## 10H-ZnS (P63mc), In on Zn's site, site 2b at 1/3 2/3 0.1
r2SCAN with HSE06 band edges results
remark: further charges may be stable
unpaired electron number in the q = +1 state: 0.00
unpaired electron number in the q = 0 state: 1

## C6H4KNO3 (P2_1/c)
r2SCAN+rVV10 results
layer exfoliation energy: 11.3 meV Å⁻²
energy per atom required to isolate a layer from the bulk: 10 meV/atom
monolayer ionization potential: 4.88 eV
electron affinity of the monolayer: 2.93 eV

## AlAs, defect pair of a C dopant on an As site and a Te dopant on an As site
DFT-HSE06 results
remark: shallow levels aren't counted
charge state stable across the entire band gap: 0 e

## baddeleyite-type TiO2, (100) surface plane, O-terminated, with Ti beneath
DFT-r2SCAN results
outward relaxation of surface O atoms relative to the slab center: -0.05 angstrom

## defect chalcopyrite HgAl2Se4, vacancy on the Se sublattice
r2SCAN with HSE06 band edges results
unpaired electron number in the q = +2 state: 0.00
unpaired electron number in the q = 0 state: 0.00
unpaired electron number in the q = -1 state: 1

## perovskite TbRhO3, (100) surface plane, terminated by 2 O, with Tb beneath, from the bulk band edges
DFT-HSE06 results
remark: 4f levels left out
EA: 3.1 eV

## Ru, (10-11) surface plane, Ru-terminated, with Ru beneath
DFT-r2SCAN results
scalar surface stress ½ Tr f (positive if tensile): 3.1 N/m

## o-HfO2 (Pca2_1), defect pair of a Mg dopant on a Hf site and a Mg dopant on a Hf site
DFT-HSE06 results
remark: Mg_Hf–Mg_Hf(-4) may not be converged
(2−/4−) level relative to the valence band maximum: 2.02 eV
(2−/4−) level's depth below the conduction band minimum: 4.06 eV

## Ca2Pt3O8 (R-3m), Ca on Pt's site
r2SCAN with HSE06 band edges results
remark: further charges may be stable
(−/2−) level relative to the valence band maximum: 1.51 eV
(−/2−) level's depth below the conduction band minimum: 1.40 eV

## ReB2-type WB2 (P6_3/mmc), (0001) surface plane, W-terminated, with B beneath
DFT-r2SCAN results
workfunction: 5.1 eV

## Sm(NH2SO3)3·H2O (P-1)
r2SCAN+rVV10 results
center-to-center distance between adjacent layers in the bulk: 8.44 angstrom
shortest interatomic distance between layers: 1.84 angstrom

## Ba4HfRu3O12 (R-3m), (01-12) surface plane, BaO-terminated, with BaO2 beneath, from the bulk band edges
DFT-HSE06 results
EA: 2.5 eV

## Sr3Zn3Al (C2/m), (20-1) surface, ending in Sr over 2 Sr
DFT-r2SCAN results
scalar surface stress ½ Tr f (positive if tensile): 0.7 N/m

## Co3InSnS2 (R-3m), vacancy on the Co sublattice
r2SCAN with HSE06 band edges results
remark: further charges may be stable
luminescence band width at 300 K for capture of a hole by the defect with charge -1: 0.19 eV

## InGaZnO4 (P2/m), defect pair of a Mg dopant on a Zn site and a H interstitial defect, ordered alloy structure
DFT-HSE06 results
remark: shallow levels aren't counted
charge state stable across the entire band gap: 1 e

## BaSrCu2O4 (Amm2), (001) surface plane, O-terminated, with Ba beneath, from the bulk band edges
DFT-r2SCAN results
ionization potential: 2.3 eV

## 6H-perovskite Ba3YRu2O9, (10-10) surface plane, terminated by a half layer of Ba2Y2, with O beneath, from the bulk band edges
DFT-HSE06 results
ionization potential: 2.8 eV

## rhombohedral NaAsF6 (R-3), (10-14) surface plane, F-terminated, with F beneath, from the bulk band edges
DFT-HSE06 results
ionization potential: 11.7 eV

## MnF5 (Pnma)
r2SCAN+rVV10 results
calculated lowest direct bandgap: 0.34 eV

## GaAlN2 (I-42d), Ga vacancy
DFT-HSE06 results
(2−/3−) level relative to the valence band maximum: 2.87 eV
(2−/3−) level's depth below the conduction band minimum: 1.36 eV

## ZnO, Ti migration by the vacancy mechanism, wurtzite, on Zn's site, paired with a vacancy of Zn, charge 0
CCSD(T) embedded in RPA+ results
remark: this method missed its lab check
(0 0 1) in-plane migration barrier: 1.50 eV

## RuAl6 (Cmcm), neutral vacancy on the Al sublattice, Wyckoff position 8f (0, 0.36, 0.1), in the Al-rich limit
DFT-r2SCAN results
energy of formation: 0.4 eV

## Rb2MnCl4 (I4/mmm), (001) surface plane, Cl-terminated, with Rb beneath, from the bulk band edges
DFT-HSE06 results
EA: 0.8 eV

## ordered Ga0.8Al0.2Sb (R3m), native Ga interstitial
DFT-HSE06 results
remark: further charges may be stable
(+/0) level relative to the valence band maximum: 0.96 eV
(+/0) level's depth below the conduction band minimum: 0.00 eV